First-principles data

An O atom (bonded to 2 Ga and 1 Zn; 3.76 Å from the defect) at interstitial H (charge +1; as a hydroxyl; nearest metals Ga at 2.5 Å, Ga at 2.5 Å, Ga at 2.8 Å, Zn at 3.1 Å and Zn at 3.3 Å) in amorphous Ga-Zn oxide (Ga:Zn = 5:1) was studied in DFT-r2SCAN (remark: such values missed their lab check; a learned potential made the glass), where its ¹⁷O quadrupole coupling C_Q (eQV_zz/h) equals 6.96 MHz and its quadrupole asymmetry parameter η equals 0.26.
Within r2SCAN with semicore states, an O atom (bonded to 1 In, 2 Ga and 1 Zn at 1.91 to 2.15 Å) in amorphous In-Ga-Zn oxide (In:Ga:Zn = 2:3:1) (defect-free, quenched sample 5) (remark: such values missed their lab check; a learned potential made the glass) is found to have a ¹⁷O quadrupole coupling C_Q (eQV_zz/h) of -2.22 MHz.
An O atom (bonded to 4 In; 3.03 Å from the defect) at interstitial H (charge -1; as a hydroxyl; nearest metals Ga at 2.4 Å, In at 2.5 Å, In at 2.6 Å, In at 2.6 Å and In at 2.9 Å) in amorphous In-Ga oxide (In:Ga = 2:1) was studied in LAK on r2SCAN geometries (remark: such values missed their lab check; a learned potential made the glass; it may ionize in a larger cell; metals trap two of the electrons, and in HSE06 such forms are almost never as stable as charge +1), where its ¹⁷O quadrupole coupling C_Q (eQV_zz/h) equals 1.61 MHz.
An O atom (bonded to 3 Ga at 1.81 to 2.10 Å) in a-In-Ga-O (cation ratio In:Ga = 1:2) (pristine, quenched model 7) was studied in LAK on r2SCAN geometries (remark: such values missed their lab check; a learned potential made the glass), where its ¹⁷O quadrupole coupling C_Q (eQV_zz/h) equals 5.22 MHz.
Within LAK on r2SCAN geometries, an O atom (bonded to 2 In and 1 Ga; 2.80 Å from the defect) at an O vacancy holding one H (charge -1; as H on metal; the missing O was bonded to 1 In and 2 Ga; nearest metals Ga at 1.3 Å, Ga at 1.8 Å, In at 2.4 Å, Ga at 3.1 Å and Ga at 3.6 Å) in a-In-Ga-O (cation ratio In:Ga = 1:5) (remark: such values missed their lab check; a learned potential made the glass; the structure isn't a minimum in HSE06; it may ionize in a larger cell; metals trap two of the electrons, and in HSE06 such forms are almost never as stable as charge +1) is found to have a ¹⁷O quadrupole coupling C_Q (eQV_zz/h) of 5.57 MHz.
An O atom (bonded to 2 In, 1 Ga and 1 Zn at 1.91 to 2.23 Å) in amorphous 3:2:1 indium-gallium-zinc oxide (pristine, quenched model 7) was studied in LAK on r2SCAN geometries (remark: such values missed their lab check; a learned potential made the glass), where its ¹⁷O quadrupole coupling C_Q (eQV_zz/h) equals -1.18 MHz.
Within DFT-r2SCAN, an O atom (bonded to 1 Ga and 2 Zn; 3.83 Å from the defect) at an O vacancy (charge 0; the missing O was bonded to 1 Ga and 2 Zn; nearest metals Ga at 1.4 Å, Zn at 1.5 Å, Zn at 1.8 Å, Ga at 3.3 Å and Ga at 3.4 Å) in a-Ga-Zn-O (cation ratio Ga:Zn = 1:1) (remark: such values missed their lab check; a learned potential made the glass) is found to have a ¹⁷O quadrupole coupling C_Q (eQV_zz/h) of 4.21 MHz and a quadrupole asymmetry parameter η of 0.65.
Within LAK on r2SCAN geometries, an O atom (bonded to 2 Ga and 1 Zn; 2.66 Å from the defect) at an O vacancy (charge 0; the missing O was bonded to 2 Ga and 1 Zn; nearest metals Ga at 1.6 Å, Zn at 1.7 Å, Ga at 2.2 Å, Ga at 2.6 Å and In at 3.3 Å) in amorphous 1:4:1 indium-gallium-zinc oxide (remark: such values missed their lab check; a learned potential made the glass) is found to have a ¹⁷O quadrupole coupling C_Q (eQV_zz/h) of 5.24 MHz.
An O atom (neighbours Zn at 1.98 Å (which has 4 O), In at 2.17 Å (5 O), In at 2.21 Å (6 O), In at 2.32 Å (6 O); 2.87 Å from the defect) at interstitial H (charge -1; as H on metal; nearest metals In at 1.8 Å, Zn at 2.2 Å, Zn at 2.5 Å, In at 2.7 Å and In at 3.0 Å) in a-In-Zn-O (cation ratio In:Zn = 2:1) was studied in DFT-r2SCAN (remark: such values missed their lab check; a learned potential made the glass; usually not the lowest form at this charge; includes a lasting rearrangement of the glass; the sign means little, as η is near 1), where its ¹⁷O quadrupole coupling C_Q (eQV_zz/h) equals -2.41 MHz and its quadrupole asymmetry parameter η equals 0.82.
Within HSE06 on r2SCAN geometries, an O atom (bonded to 3 Ga; 2.34 Å from the defect) at interstitial H (charge +1; as a hydroxyl; nearest metals Zn at 2.4 Å, Zn at 2.5 Å, Ga at 2.6 Å, Zn at 2.7 Å and Ga at 3.0 Å) in a-Ga-Zn-O (cation ratio Ga:Zn = 2:1) (remark: such values missed their lab check; a learned potential made the glass; includes a lasting rearrangement of the glass) is found to have a ¹⁷O quadrupole coupling C_Q (eQV_zz/h) of 6.49 MHz.
Within DFT-r2SCAN, an O atom (bonded to 4 In; to 3 In and 1 Ga without the defect; 3.28 Å from the defect) at interstitial H (charge -1; as H on metal; nearest metals In at 1.7 Å, In at 2.1 Å, In at 2.9 Å, Ga at 3.0 Å and In at 3.6 Å) in amorphous In-Ga oxide (In:Ga = 3:1) (remark: such values missed their lab check; a learned potential made the glass; usually not the lowest form at this charge; includes a lasting rearrangement of the glass) is found to have a ¹⁷O quadrupole coupling C_Q (eQV_zz/h) of -2.48 MHz and a quadrupole asymmetry parameter η of 0.51.